YInGa2Al2N6 (Cm) / DFT-LDA / energy of formation: -1.07 eV/atom
Sr2BiNbO6 (P4/mmm) / LAK (remark: doubtful: it includes the strain energy of another functional's geometry) / energy of formation: -2.47 eV/atom
ordered Zr0.4Ti0.6N (C2/m) / r²SCAN / energy of formation: -1.93 eV/atom
TaWS3Te (P3m1) / rev-vdW-DF2 / energy of formation: -0.83 eV/atom
ordered Ge1.5Si1.5N4 (P-6) / PET-OMAD-S (machine-learned potential) / energy of formation: -0.72 eV/atom
CuAu-ordered GaAlN2 (P-4m2) / r²SCAN / energy of formation: -1.13 eV/atom
FePt2Ni (P4/mmm) / SevenNet-l3i5 (machine-learned potential) / energy of formation: -0.03 eV/atom
Sn2Ge5Pb (P3m1) / PET-OMat-S (machine-learned potential) / energy of formation: 0.10 eV/atom
CaMg7Ge4 (P-43m) / PET-OMAD-S+D3(BJ) (machine-learned potential) / energy of formation: -0.33 eV/atom
WO3 (Pbca) / RPBE (remark: doubtful: it includes the strain energy of another functional's geometry) / energy of formation: -2.02 eV/atom; vs lab value: WO3 (P21/c): formation enthalpy -201.45 kcal/mol (298 K, yellow form)
SnTiN2 (R-3m) / GGA-PBE (remark: doubtful: it includes the strain energy of another functional's geometry) / energy of formation: -0.39 eV/atom
Co3PtPdNi (Pmm2) / PET-OMat-S (machine-learned potential) / energy of formation: 0.00 eV/atom
HfSi5N8 (R-3m) / PET-OMat-S (machine-learned potential) / energy of formation: -0.92 eV/atom
InSbSeTe2 (R3m) / PBE+D3(BJ) / energy of formation: -0.25 eV/atom
NiCuIn4 (I422) / GGA-PBEsol / energy of formation: -0.09 eV/atom
AlBNP (P-6m2) / DFT-LDA / energy of formation: -0.59 eV/atom
Al2GaAs3 (I-4m2) / MACE-MPA-0 (machine-learned potential) / energy of formation: -0.44 eV/atom
MoNb2CN2 (P3m1) / GGA-PBEsol / energy of formation: -0.72 eV/atom
TiRuO4 (Pmn21) / MACE-MPA-0 (machine-learned potential) / energy of formation: -2.12 eV/atom
Sr2PbTiO6 (P4/mmm) / GGA-PBEsol / energy of formation: -2.40 eV/atom
ordered Hg0.25Mg0.75S0.75Te0.25 (Cm) / GGA-PBEsol / energy of formation: -1.00 eV/atom
LaLuO3 (P3m1) / GGA-PBE / energy of formation: -3.45 eV/atom
high-temperature tetragonal NbPO5, input structure in space group P4/n / GGA-PBEsol / energy of formation: -2.56 eV/atom
TiS2, sheet / SevenNet-0 (machine-learned potential) / energy of formation: -1.30 eV/atom
CdZn2Se3 (P63mc) / GGA-PBE / energy of formation: -0.66 eV/atom
Mg2AlVO6 (Cc) / GGA-PBE / energy of formation: -2.68 eV/atom
cubic perovskite PbZrO3, starting from the Pm-3m structure / GGA-PBEsol (remark: doubtful: it includes the strain energy of another functional's geometry) / energy of formation: -2.53 eV/atom
TaCrN2 (P-3m1) / GGA-PBE / energy of formation: -0.66 eV/atom
Hf4Pb4C5Ge3 (P3m1) / rev-vdW-DF2 / energy of formation: 0.63 eV/atom
PdNiGe2 (Pmn21) / MS2 (remark: doubtful: it includes the strain energy of another functional's geometry) / energy of formation: -0.40 eV/atom
CoPt3GeSi3 (Pm) / WC (remark: doubtful: it includes the strain energy of another functional's geometry) / energy of formation: -0.64 eV/atom
Ca5OS4 (I4/mmm) / GGA-PBEsol / energy of formation: -2.27 eV/atom